Calculated properties

BiCoRbCl₆ [P312] was studied in DFT (LDA), where its maximum local spin moment equals 2.423 μB.

Ru₂WTi₃ [P4/mmm] was studied in r2SCAN+SOC, where its theoretical band gap equals 0.0 eV.

A sheet of B2S2O9 [C2] (2 layers) was studied in r2SCAN+D3(BJ), where its energy of cleavage equals 0.2 J m-2.

Nb₂CuSe₆ [C2/m] was studied in r2SCAN+D3(BJ), where its unit-cell parameter a equals 12.60 Å, its b lattice parameter equals 3.386 Å, its c-axis length equals 10.49 Å, its calculated density equals 6.087 g/cc, its mean NN distance equals 2.486 Å and its conventional unit cell angle β equals 118.1 degrees.